thermal ALD of Al3Sc on Al/Sc-terminated Al3Sc(111) from Sc(MeCp)3, then AlH3(N(CH3)3), doses: 10 Pa for 2 s then 100 Pa for 10 s, with 5 s purges
functional: a mean-field microkinetic model on r2SCAN+rVV10//rev-vdW-DF2 (worse than guessing on published processes)
remark: this model missed its lab check; growth from the precursor alone may be false; the precursor already loosens a ligand as it lands; the model has no sink for the precursor's carbon, so any that stays limits growth; saturation is unsure, as dense layers rebuild the surface; the cycles deposit an excess of the co-reactant's metal, with solid AlN favoured; the co-reactant alone keeps depositing its own metal
net Al growth per cycle at 400 °C: 6300 atoms/nm²

thermal ALD growth of RuAl (RuCl4 → AlH3(N(CH3)3)) on RuAl(110) with mixed Al/Ru termination, doses: 10 Pa for 2 s then 100 Pa for 10 s, with 5 s purges
functional: a mean-field microkinetic model on r2SCAN+rVV10//rev-vdW-DF2 (worse than guessing on published processes)
remark: this model missed its lab check; growth from the precursor alone may be false; some by-products' volatility is assumed; the precursor may be bound too weakly, as this method favours another spin; the slab's lower magnetic state isn't used; the cycles deposit an excess of the co-reactant's metal, off the film's composition, with solid Al4C3 favoured; the amount may depend on the film's assumed reach; the co-reactant alone keeps depositing its own metal
net Al growth per cycle at 200 °C: 8e+06 atoms/nm²
net Ru growth per cycle at 200 °C: 22 atoms/nm²

Ni<sub>2</sub>Al<sub>3</sub> ALD (thermal, substrate: Al-terminated Ni<sub>2</sub>Al<sub>3</sub>(10-11), pulse 1: Ni(CH<sub>2</sub>CHCH<sub>2</sub>)<sub>2</sub>, pulse 2: Al(N(CH<sub>3</sub>)<sub>2</sub>)3, pulse 3: H<sub>2</sub>), doses: 10 Pa for 2 s then 100 Pa for 10 s then 100 Pa for 10 s, with 5 s purges
functional: a mean-field microkinetic model on optB88-vdW//rev-vdW-DF2 (worse than guessing on published processes)
remark: this model missed its lab check; growth from the precursor alone may be false; the precursor already loosens a ligand as it lands; the model has no sink for the precursor's carbon, so any that stays limits growth; self-limited growth, with solid C favoured
net Al growth per cycle at 400 °C: 1.7 atoms/nm²
net Ni growth per cycle at 400 °C: 1.4 atoms/nm²

ABC-type thermal ALD of CoAl on Al/Co-terminated CoAl(110) (A = Co(Me-amd)2, B = AlCl3, C = H2), doses: 10 Pa for 2 s then 100 Pa for 10 s then 100 Pa for 10 s, with 5 s purges, Me-amd: N,N'-dimethylacetamidinate
functional: a mean-field microkinetic model on r2SCAN+rVV10//rev-vdW-DF2 (worse than guessing on published processes)
remark: this model missed its lab check; the model has no sink for the precursor's carbon, so any that stays limits growth; the precursor may be bound too weakly, as this method favours another spin; the slab's lower magnetic state isn't used; self-limited growth, off the film's composition
net Al growth per cycle at 400 °C: 0.00 atoms/nm²
net Co growth per cycle at 400 °C: 4.2 atoms/nm²

thermal ALD of CuAl2 on Al-terminated θ-CuAl2(001) from [Cu(iPr-amd)]2, then Al(CH3)2Cl, then H2, doses: 10 Pa for 2 s then 100 Pa for 10 s then 100 Pa for 10 s, with 5 s purges, iPr-amd: N,N'-diisopropylacetamidinate
functional: a mean-field microkinetic model on r2SCAN+rVV10//rev-vdW-DF2 (worse than guessing on published processes)
remark: this model missed its lab check; the precursor already loosens a ligand as it lands; the model has no sink for the precursor's carbon, so any that stays limits growth; saturation is unsure, as dense layers rebuild the surface; the cycles deposit an excess of the co-reactant's metal, with solid AlN favoured; the co-reactant alone keeps depositing its own metal; not yet steady
net Al growth per cycle at 400 °C: 61 atoms/nm²
net Cu growth per cycle at 400 °C: 0.015 atoms/nm²

thermal ALD of CuAl on Al/Cu-terminated η2-CuAl(001) (axes b < c < a) from Cu(acac)2, then AlCl3, then H2, doses: 10 Pa for 2 s then 100 Pa for 10 s then 100 Pa for 10 s, with 5 s purges, acac: acetylacetonate
functional: a mean-field microkinetic model on rev-vdW-DF2 (worse than guessing on published processes)
remark: this model missed its lab check; growth from the precursor alone may be false; the precursor already loosens a ligand as it lands; the model has no sink for the precursor's carbon, so any that stays limits growth; saturation is unsure, as dense layers rebuild the surface; no growth of CuAl, with solid Al2O3 favoured; that may be false, as this functional puts deposition too far uphill
net Al growth per cycle at 100 °C: 0.00 atoms/nm²
net Cu growth per cycle at 100 °C: 0.00 atoms/nm²
net Al growth per cycle at 200 °C: 0.00 atoms/nm²
net Cu growth per cycle at 200 °C: 0.00 atoms/nm²
net Al growth per cycle at 300 °C: -0.010 atoms/nm²
net Cu growth per cycle at 300 °C: -0.0091 atoms/nm²

thermal atomic layer deposition of Al<sub>3</sub>Ti from Ti(C<sub>6</sub>H<sub>6</sub>)<sub>2</sub> followed by AlH(CH<sub>3</sub>)<sub>2</sub> on the Al-terminated Al<sub>3</sub>Ti(110) surface, doses: 10 Pa for 2 s then 100 Pa for 10 s, with 5 s purges
functional: a mean-field microkinetic model on r2SCAN+rVV10//rev-vdW-DF2 (worse than guessing on published processes)
remark: this model missed its lab check; the model has no sink for the precursor's carbon, so any that stays limits growth; the cycles deposit an excess of the co-reactant's metal, with solid C favoured; the co-reactant alone keeps depositing its own metal
net Al growth per cycle at 200 °C: 81 atoms/nm²
net Al growth per cycle at 300 °C: 1400 atoms/nm²
net Al growth per cycle at 400 °C: 7900 atoms/nm²

thermal ALD of NiAl on its own Al-terminated (100) face with the Ni(iPr2AMD)2 half-cycle followed by the Al(CH<sub>3</sub>)<sub>3</sub> half-cycle, doses: 10 Pa for 2 s then 100 Pa for 10 s, with 5 s purges, iPr-amd: N,N'-diisopropylacetamidinate
functional: a mean-field microkinetic model on rev-vdW-DF2 (worse than guessing on published processes)
remark: this model missed its lab check; the model has no sink for the precursor's carbon, so any that stays limits growth; no growth of NiAl, with solid C favoured; that may be false, as this functional puts deposition too far uphill
net Al growth per cycle at 100 °C: 0.00 atoms/nm²
net Ni growth per cycle at 100 °C: 0.00 atoms/nm²
net Al growth per cycle at 200 °C: 0.0079 atoms/nm²
net Ni growth per cycle at 200 °C: 0.0076 atoms/nm²

thermal ALD of RhAl on Al/Rh-terminated RhAl(110) from [RhCl(PF3)2]2, then Al(CH3)3, doses: 10 Pa for 2 s then 100 Pa for 10 s, with 5 s purges
functional: a mean-field microkinetic model on rev-vdW-DF2 (worse than guessing on published processes)
remark: this model missed its lab check; growth from the precursor alone may be false; saturation is unsure, as dense layers rebuild the surface; self-limited growth, with solid C favoured; the cycles swing, perhaps falsely, and their mean is taken
net Al growth per cycle at 300 °C: 0.45 atoms/nm²
net Rh growth per cycle at 300 °C: 0.45 atoms/nm²